Computed values

HSE06 on r2SCAN geometries run on amorphous InGaZnO4, Zn atom (neighbours O at 1.92, 1.97 and 1.98 Å; H at 1.65 and 1.75 Å; nearest metal Zn at 2.95 Å; 1.65 Å from the defect) at an O vacancy holding two H (charge +1; as two H on metals; the missing O was bonded to 3 In and 1 Zn; nearest metals Zn at 1.7 Å, In at 2.3 Å, In at 2.3 Å, In at 2.5 Å and Zn at 3.0 Å) (remark: a learned potential made the glass; the structure isn't a minimum in HSE06; the isotropic part lacks core polarization; this form is never the stable one in HSE06) finished: isotropic value of the ⁶⁷Zn hyperfine A tensor = -66.2 MHz, principal value of A(⁶⁷Zn) with the smallest magnitude = -54.7 MHz, intermediate-magnitude principal component of the zinc-67 hyperfine interaction = -60.3 MHz, largest-magnitude ⁶⁷Zn A-tensor principal component = -83.5 MHz